reaction Si2H6* → 2 SiH3* on Si-terminated CoSi2(111) precovered with 2.7 Me-amd per nm², 1.49 nm² cell, Me-amd: N,N'-dimethylacetamidinate by optB88-vdW//rev-vdW-DF2 (remark: the same calculation in rev-vdW-DF2 missed its lab check on clean surfaces' barriers; the layer has a lower arrangement that the search missed; the layer rearranges into a lower form than its reference; no saddle, and the path may rise further) → peak energy of the proposed pathway relative to the adsorbed products at infinite separation 2.54 eV
non-crystalline In–Ga–Zn oxide with [In]:[Ga]:[Zn] = 2:3:1, O atom (bonded to 1 In and 2 Ga; 3.88 Å from the defect) at interstitial H (charge +1; as a hydroxyl; nearest metals Ga at 2.5 Å, In at 2.7 Å, In at 2.9 Å, Zn at 3.1 Å and Ga at 3.1 Å) by LAK on r2SCAN geometries (remark: such values missed their lab check; a learned potential made the glass) → oxygen-17 quadrupolar coupling C_Q 3.88 MHz
RuTi in No. 221, Sb-on-Ti substitution, rich limits set by the pure elements or spontaneous vacancies, ignoring other compounds by PBEsol on r2SCAN geometries (remark: not checked against measurements) → Sb impurity formation energy in the Ru-rich limit, referenced to bulk Sb -0.47 eV, Sb impurity formation energy in the Ti-rich limit, referenced to bulk Sb 1.04 eV
non-crystalline In–Ga–Zn oxide with [In]:[Ga]:[Zn] = 2:1:1, O atom (neighbours Zn at 1.97 Å (which has 4 O), In at 2.09 Å (5 O), In at 2.16 Å (4 O), In at 2.39 Å (6 O); 3.8 Å from the defect) at an O vacancy (charge +1; the missing O was bonded to 2 In, 1 Ga and 1 Zn; nearest metals Ga at 2.2 Å, Zn at 2.2 Å, In at 2.4 Å, In at 2.7 Å and In at 3.2 Å) by r²SCAN (remark: not checked against measurements; a learned potential made the glass; this form is never the stable one in HSE06) → one-third of the trace of the ¹⁷O hyperfine tensor -103 MHz, ¹⁷O HFC tensor principal value of least magnitude -81.0 MHz, ¹⁷O hyperfine principal value (intermediate in magnitude) -82.0 MHz, largest-magnitude principal component of the oxygen-17 hyperfine interaction -145 MHz
rutile tin dioxide in No. 136, Zn-on-Sn substitution, charge +2, spin 2, about C2v symmetry, nucleus: Sn with 6 O at 2.02 to 2.19 Å, 3.72 Å from the atom with the most spin, mean of 4 alike by DD-PBE0 on HSE06 geometries (remark: a lower, rearranged state exists; the isotropic part lacks core polarization) → a_iso(¹¹⁹Sn) 30.1 MHz, ¹¹⁹Sn dipolar hyperfine coupling T (A∥ = a_iso + 2T) 1.26 MHz
InAl3P4 in No. 215, interstitial C, an ordered alloy by DD-RSH-CAM (remark: a lower state may be missing; a charge may not be stable; this method missed its lab check) → most positive stable charge state 2 e, lowest thermodynamically stable charge state -2 e
non-crystalline In–Ga–Zn oxide with [In]:[Ga]:[Zn] = 3:2:1, O atom (bonded to 4 In; 2.88 Å from the defect) at an O vacancy holding one H (charge -1; as H on metal; the missing O was bonded to 3 In; nearest metals In at 1.9 Å, In at 2.0 Å, In at 2.4 Å, In at 3.0 Å and Ga at 3.5 Å) by r²SCAN (remark: such values missed their lab check; a learned potential made the glass; metals trap two of the electrons, and in HSE06 such forms are almost never as stable as charge +1) → oxygen-17 quadrupolar coupling C_Q -2.89 MHz, ηQ 0.66
monoclinic HfO2 in P21/c, La on Hf's site next to W on Hf's site, charge +2, spin 1/2, about C1 symmetry, nucleus: Hf with 7 O at 2.01 to 2.24 Å, 2.22 Å from the atom with the most spin by HSE → Voronoi spin population of the atom -0.005 electrons, d-orbital spin population in the atom's PAW sphere -0.004 electrons
amorphous Ga-Zn-O with Ga:Zn = 2:1, Zn atom (bonded to 4 O; 3.63 Å from the defect) at an O vacancy with one H 3.5 Å away (charge -1; as H on metal; the missing O was bonded to 2 Ga and 1 Zn; the metals nearest to the vacant site are Ga at 1.3 Å, Ga at 1.8 Å, Zn at 2.1 Å, Ga at 3.2 Å and Ga at 3.5 Å) by HSE06 on r2SCAN geometries (remark: such values missed their lab check; a learned potential made the glass; metals trap two of the electrons; the sign means little, as η is near 1) → ⁶⁷Zn quadrupolar coupling constant C_Q -21.6 MHz
gaseous In(O2CH)3, name: tris(formato)indium by G0W0@ωB97X-D3(BJ)//ωB97X-D3(BJ) → ionization energy of occupied level 1, counted from the highest, degenerate levels grouped 11.6 eV
amorphous Si2N2O with 1.7 NH2, 3.4 OH and 3.4 NH per nm², surface O atom (bonded to Si, and to B of the adsorbate; 1.0 Å below the adsorbate-free surface's top heavy atom) beside intact adsorbed BCl3, coverage 0.85 per nm² by r2SCAN on r2SCAN+rVV10 geometries (remark: one small patch, and a learned potential made the glass; the surface is metastable, as it has a lower form; a bond of the surface opens) → O Bader charge (ground state) -1.63 e, atoms-in-molecules (AIM) charge on O with the core vacancy present and its charge counted -0.93 e
amorphous InGaZnO4 cooled from the melt at 3 K/ps, Ga atom (with a share of the trapped electrons; neighbours O at 1.83, 1.84 and 1.93 Å; nearest metal Ga at 2.35 Å; 1.66 Å from the defect) at an O vacancy holding one H (charge -1; as H on metal; the missing O was bonded to 3 Ga; nearest metals Ga at 1.7 Å, Ga at 2.0 Å, Ga at 2.2 Å, Ga at 3.0 Å and Zn at 3.3 Å) by LAK ΔSCF on r2SCAN geometries (remark: not checked against measurements; a learned potential made the glass; metals trap two of the electrons, and in HSE06 such forms are almost never as stable as charge +1; without the cell's charged background, about 0.2 eV higher per unit of positive charge) → Ga 2p chemical shift in binding energy, referenced to the average of all Ga sites in the defect-free film -0.54 eV
GeO2(110) (rutile, P4_2/mnm, clean surface), etch step CH3F(g) → CH3 (on 1 O) + F (on 1 Ge) (CH3F breaking its C-F bond), 1.07 nm² cell by HSE06-D3(BJ)//r2SCAN+rVV10 (remark: not checked against measurements; sensitive to the slab's thickness) → adsorption energy E_ads before reaction (negative = exothermic) -0.70 eV, E(product) − E(separated reactants) -1.91 eV
thermal ALD Cu from Cu(hfac)(COD) with subsequent N2H4 exposures on Cu(111), doses: 10 Pa for 2 s then 100 Pa for 10 s, with 5 s purges, cod: 1,5-cyclooctadiene, hfac: hexafluoroacetylacetonate by a mean-field microkinetic model on rev-vdW-DF2 (worse than guessing on published processes) (remark: this model missed its lab check; the precursor already loosens a ligand as it lands; the model has no sink for the precursor's carbon, so any that stays limits growth; self-limited growth, with solid C favoured; not yet steady) → net Cu loading per cycle at T = 200 °C 1.1 atoms/nm²
the aqueous cleavage of the Si-O bond of Si(OH)3-OSi(CH3)3 (a cluster model of a silylated oxide or low-k film) by HF with H3O⁺, 3 further explicit waters, etchant at 1 mol/L, its parts already together, an alternative to the lowest path found, associative path by r2SCAN-D4/SMD//B3LYP-D4 (remark: this method missed its lab check) → largest free energy barrier at 25 °C measured from the reactants or any preceding minimum 71.4 kJ/mol
polar orthorhombic (Pca21) HfO2 with Al on 12.5% of the cation sites and W on 6.25% of the cation sites, stress-free, one quasi-random Hf26Al4W2O64 cell, uniform polarization reversal through the tetragonal structure by HSE06 on r2SCAN+rVV10 geometries (remark: the tetragonal structure is distorted) → calculated Eg (at the transition state) 4.03 eV
hydroxylated wurtzite ZnO(0001), with 5.6 bridging OH per nm², surface Zn atom (bonded to 5 O; 1.2 Å below the adsorbate-free surface's top heavy atom; one of 2 alike) beside the adsorbed product of the step O-H* + O-InMe2* → (O)2InMe* + CH4 (earlier: InMe3 binds at O-H and loses Me as CH4), coverage 0.92 per nm² by PBEsol ΔSCF on r2SCAN+rVV10 geometries (remark: its lab check passed, but had no case like this; the slab has an unscreened polarization field; the slab's own field lowers the top's lines by roughly 0.2 eV against the substrate's; the product may have lower forms) → Zn 2p3/2 core-level shift with respect to the substrate line -0.19 eV
PF* + * → F* + P* on Al/Ru-terminated RuAl(110), with * a surface site by r2SCAN+rVV10//rev-vdW-DF2 (remark: not checked against measurements; the slab's lower magnetic state isn't used) → energy change of the surface reaction, each species adsorbed on its own -0.58 eV
freestanding (100)-oriented HfO2 thin film 6 cation layers thick, cut from the ferroelectric orthorhombic Pca2_1 phase, polar axis c, 1×2 cell, bare, doped with 2 Nd for Hf and 1 O vacancy per 51 Å² cell, dopants in the outermost cation layer by r2SCAN+rVV10 (remark: not checked against measurements; the doped film is only metastable; includes a lasting rearrangement of the host) → mean Nd ECoN 4.9, average Nd bond length 2.342 Å, mean Nd Bader charge 2.17 e, shortest interatomic distance d(Nd–Nd) 4.89 Å, separation of the closest Nd–V_O pair 2.00 Å, average change in bond vectors far from the dopants 0.02 Å
homoepitaxial Au adatom at a close-packed step on Au(100) by r2SCAN+rVV10 (remark: this method missed its lab check on metal adatoms) → step-foot adsorption energy, E_ads = E(slab+atom) − E(slab) − E(atom) -3.611 eV
monoclinic zirconium dioxide, complex formed by a Sc-on-Zr substitution and a Si-on-Zr substitution, charge -1, atom: O with 1 Si at 1.65 Å, 1 Zr at 2.22 Å and 1 Sc at 2.31 Å, 1.7 Å from the defect by r2SCAN ΔSCF (remark: such values missed their lab check) → oxygen 1s core-electron binding energy minus its value at the same site in the defect-free lattice 0.49 eV, ΔEB(O 1s) relative to the perfect-crystal O site average 0.26 eV, initial-state O 1s binding-energy shift with respect to the corresponding site in the pristine crystal 0.09 eV, core-hole screening component of the oxygen 1s XPS chemical shift vs. the same crystallographic site in the defect-free crystal 0.40 eV
pristine Nb(110), ordered monolayer of the thiol C12H26S (R-SH → RS* + ½ H2, R = dodecyl), 5.21 molecules per nm², 2 per cell by BEEF-vdW on rev-vdW-DF2 geometries (remark: not checked against measurements) → energy of reaction per attached molecule starting from the unfunctionalised substrate and the gas (negative if downhill) -2.98 eV, substrate work function before coating 4.68 eV
gaseous FeCpCl(CO)2, name: dicarbonylchloro(cyclopentadienyl)iron by binary-encounter-Bethe (BEB) theory on Hartree-Fock orbitals with an ωB97M-V threshold (remark: not checked against measurements) → electron-impact total ionization cross section (TICS) at 8 eV 0.00416 Å², electron-impact total ionization cross section (TICS) at 10 eV 0.225 Å², electron-impact total ionization cross section (TICS) at 12 eV 1.21 Å², electron-impact total ionization cross section (TICS) at 15 eV 3.08 Å², electron-impact total ionization cross section (TICS) at 20 eV 6.65 Å²
AbA–BcB–AbA–CaC–AbA–BcB-stacked 6-layer MoS2 slab, sites lettered from the bottom, anions in capitals by rev-vdW-DF2 (remark: not checked against measurements) → fixed lattice constant (a = a_monolayer) 3.163 Å, electrostatic potential offset between vacuum plateaus (top minus bottom) -63.3 mV, P_2D (out of plane, positive upward) -0.560 pC/m